Within PBE0-D3(BJ)//ωB97X-D3(BJ), the gas-phase ion-pair formation e⁻ + LaCp2(SiH3) → LaCp2⁺ + SiH3⁻ + e⁻ (remark: not checked against measurements) is found to have a reaction threshold energy from thermochemistry at 0 K of 5.83 eV.
the gas-phase dissociative electron attachment e⁻ + HfCl3(hmds) → HfCl2(hmds)⁻ + Cl (hmds: bis(trimethylsilyl)amido) was studied in PBE0-D3(BJ)//ωB97X-D3(BJ) (remark: not checked against measurements), where its reaction threshold energy from thermochemistry at 0 K equals 4.30 eV.
Within r2SCAN-D4//ωB97X-D3(BJ), the gas-phase dissociative electron attachment e⁻ + Y(iPr)Cl2 → YCl2⁻ + iPr (remark: not checked against measurements) is found to have a reaction threshold energy from thermochemistry at 0 K of 1.25 eV.
Within CCSD(T)//ωB97X-D3(BJ), the gas-phase dissociative ionization e⁻ + CuCp(OH2) → Cu(OH2) + Cp⁺ + 2 e⁻ (remark: not checked against measurements) is found to have a reaction threshold energy from thermochemistry at 0 K of 11.78 eV.
the gas-phase dissociative ionization e⁻ + TaMeCl4 → TaMeCl3 + Cl⁺ + 2 e⁻ was studied in CCSD(T)//ωB97X-D3(BJ) (remark: not checked against measurements), where its reaction threshold energy from thermochemistry at 0 K equals 16.74 eV.
Within ωB97M-V//ωB97X-D3(BJ), the gas-phase dissociative ionization e⁻ + LaPhCl2 → LaPhCl⁺ + Cl + 2 e⁻ (remark: not checked against measurements) is found to have a reaction threshold energy from thermochemistry at 0 K of 10.63 eV.
the gas-phase dissociative ionization e⁻ + MgCp(OtBu) → Mg(OtBu) + Cp⁺ + 2 e⁻ was studied in B2GP-PLYP-D3(BJ)//ωB97X-D3(BJ) (remark: not checked against measurements), where its reaction threshold energy from thermochemistry at 0 K equals 11.72 eV.
the gas-phase dissociative ionization e⁻ + Y(iPr-fmd)3 → Y(iPr-fmd)2 + iPr-fmd⁺ (rearranged) + 2 e⁻ (iPr-fmd: N,N'-diisopropylformamidinato) was studied in ωB97M-V//ωB97X-D3(BJ) (remark: not checked against measurements), where its reaction threshold energy from thermochemistry at 0 K equals 11.04 eV.
the gas-phase dissociative electron attachment e⁻ + ScCl2(NMe2) → ScCl2 + NMe2⁻ was studied in r2SCAN-D4//ωB97X-D3(BJ) (remark: not checked against measurements), where its reaction threshold energy from thermochemistry at 0 K equals 3.42 eV.
the gas-phase dissociative electron attachment e⁻ + Pt(MeCp)Me2(NH2) → Pt(MeCp)Me(NH2) + CH3⁻ was studied in ωB97M-V//ωB97X-D3(BJ) (remark: not checked against measurements), where its reaction threshold energy from thermochemistry at 0 K equals 1.82 eV.
the gas-phase dissociative electron attachment e⁻ + MoCl(NCMe)2 → Mo(NCMe)2⁻ + Cl (NCMe: acetonitrile) was studied in CCSD(T)//ωB97X-D3(BJ) (remark: not checked against measurements; some of this molecule's thresholds have a large triples correction), where its reaction threshold energy from thermochemistry at 0 K equals 3.41 eV.
Within B2GP-PLYP-D3(BJ)//ωB97X-D3(BJ), the gas-phase dissociative electron attachment e⁻ + Cu(acac)(NMe3) → Cu(NMe3)⁻ (as loosely held pieces) + acac (acac: acetylacetonato) (remark: not checked against measurements) is found to have a reaction threshold energy from thermochemistry at 0 K of 3.70 eV.
Within r2SCAN-D4//ωB97X-D3(BJ), the gas-phase dissociative ionization e⁻ + VH(OEt)3 → VH(OEt)2 + OEt⁺ (rearranged) + 2 e⁻ (remark: not checked against measurements) is found to have a reaction threshold energy from thermochemistry at 0 K of 9.95 eV.
the gas-phase dissociative ionization e⁻ + Y(NH2)(OiPr)2 → Y(NH2)(OiPr) + OiPr⁺ (rearranged) + 2 e⁻ was studied in r2SCAN-D4//ωB97X-D3(BJ) (remark: not checked against measurements), where its reaction threshold energy from thermochemistry at 0 K equals 10.36 eV.
the gas-phase dissociative ionization e⁻ + Ru(CO)(tBu-dad) → Ru(CO) + tBu-dad⁺ + 2 e⁻ (tBu-dad: 1,4-di-tert-butyl-1,4-diazabutadiene) was studied in PBE0-D3(BJ)//ωB97X-D3(BJ) (remark: not checked against measurements; a ground state's spin is unsure), where its reaction threshold energy from thermochemistry at 0 K equals 10.89 eV.
Within CCSD(T)//ωB97X-D3(BJ), the gas-phase ion-pair formation e⁻ + LaCl2(NEtMe) → LaCl(NEtMe)⁺ + Cl⁻ + e⁻ (remark: not checked against measurements) is found to have a reaction threshold energy from thermochemistry at 0 K of 6.91 eV.
the gas-phase dipolar dissociation e⁻ + SbCl₃(py) → SbCl₂(py)⁺ + Cl⁻ + e⁻ (py: pyridine) was studied in r2SCAN-D4//ωB97X-D3(BJ) (remark: not checked against measurements), where its reaction threshold energy from thermochemistry at 0 K equals 5.88 eV.
Within ωB97M-V//ωB97X-D3(BJ), the gas-phase dissociative ionization e⁻ + InCl2(SMe) → InCl2 + SMe⁺ (rearranged) + 2 e⁻ (remark: not checked against measurements) is found to have a reaction threshold energy from thermochemistry at 0 K of 10.66 eV.
the gas-phase dissociative electron attachment e⁻ + Sc(NH2)(OiPr)2 → Sc(OiPr)2 + NH2⁻ was studied in ωB97M-V//ωB97X-D3(BJ) (remark: not checked against measurements), where its reaction threshold energy from thermochemistry at 0 K equals 3.58 eV.
Within ωB97M-V//ωB97X-D3(BJ), the gas-phase ion-pair formation e⁻ + MnCp(CO)(CNMe) → MnCp(CO)⁺ + CNMe⁻ (as loosely held pieces) + e⁻ (CNMe: methyl isocyanide) (remark: not checked against measurements; a ground state's spin is unsure) is found to have a reaction threshold energy from thermochemistry at 0 K of 7.38 eV.
the gas-phase dissociative electron attachment e⁻ + Hf(NH2)3(NMe2) → Hf(NH2)3 + NMe2⁻ was studied in CCSD(T)//ωB97X-D3(BJ) (remark: not checked against measurements), where its reaction threshold energy from thermochemistry at 0 K equals 3.58 eV.
Within CCSD(T)//ωB97X-D3(BJ), the gas-phase dissociative electron attachment e⁻ + SeMePh → SeMe⁻ + Ph (remark: not checked against measurements) is found to have a reaction threshold energy from thermochemistry at 0 K of 1.46 eV.
Within B2GP-PLYP-D3(BJ)//ωB97X-D3(BJ), the gas-phase dissociative ionization e⁻ + WO2(NEt2)2 → WO2(NEt2)⁺ (rearranged) + NEt2 + 2 e⁻ (remark: not checked against measurements) is found to have a reaction threshold energy from thermochemistry at 0 K of 11.72 eV.
gas-phase dissociative electron capture by InCl₂(hmds) giving neutral InCl₂ and the hexamethyldisilazide anion (hmds: bis(trimethylsilyl)amido) was studied in ωB97M-V//ωB97X-D3(BJ) (remark: not checked against measurements), where its reaction threshold energy from thermochemistry at 0 K equals 0.75 eV.
the polar dissociation of gaseous TeCl(NiPr₂) under electron impact (negative ion: TeCl⁻, positive ion: rearranged NiPr₂⁺) was studied in CCSD(T)//ωB97X-D3(BJ) (remark: not checked against measurements), where its reaction threshold energy from thermochemistry at 0 K equals 4.40 eV.
the gas-phase ion-pair formation e⁻ + CuCp(PH3) → CuCp⁻ + PH3⁺ + e⁻ was studied in CCSD(T)//ωB97X-D3(BJ) (remark: not checked against measurements; a structure keeps a stray imaginary mode), where its reaction threshold energy from thermochemistry at 0 K equals 10.93 eV.
Within B2GP-PLYP-D3(BJ)//ωB97X-D3(BJ), the gas-phase dissociative ionization of W(CO)₄(thf) forming THF⁺ and neutral W(CO)₄ plus 2 e⁻ (thf: tetrahydrofuran) (remark: not checked against measurements) is found to have a reaction threshold energy from thermochemistry at 0 K of 11.05 eV.
Within CCSD(T)//ωB97X-D3(BJ), the gas-phase dissociative ionization e⁻ + NbCl5(PH3) → NbCl5⁺ + PH3 + 2 e⁻ (remark: not checked against measurements) is found to have a reaction threshold energy from thermochemistry at 0 K of 10.81 eV.
Within ωB97M-V//ωB97X-D3(BJ), the gas-phase dissociative ionization e⁻ + ZrCl3(dmae) → ZrCl2(dmae)⁺ + Cl + 2 e⁻ (dmae: 2-dimethylaminoethoxo) (remark: not checked against measurements) is found to have a reaction threshold energy from thermochemistry at 0 K of 10.65 eV.
Within B2GP-PLYP-D3(BJ)//ωB97X-D3(BJ), the gas-phase dissociative ionization e⁻ + Mo(vtms)(CO)4 → Mo(vtms)(CO)3⁺ + CO + 2 e⁻ (vtms: vinyltrimethylsilane) (remark: not checked against measurements; a structure keeps a stray imaginary mode) is found to have a reaction threshold energy from thermochemistry at 0 K of 8.71 eV.
the electron-induced dipolar dissociation of gaseous AsH₂(NiPr₂) into H⁻ and AsH(NiPr₂)⁺ was studied in PBE0-D3(BJ)//ωB97X-D3(BJ) (remark: not checked against measurements), where its reaction threshold energy from thermochemistry at 0 K equals 8.55 eV.
Within ωB97M-V//ωB97X-D3(BJ), the gas-phase dissociative electron attachment e⁻ + GeCl3(hfac) → GeCl3⁻ + hfac (hfac: hexafluoroacetylacetonato) (remark: not checked against measurements) is found to have a reaction threshold energy from thermochemistry at 0 K of -0.91 eV.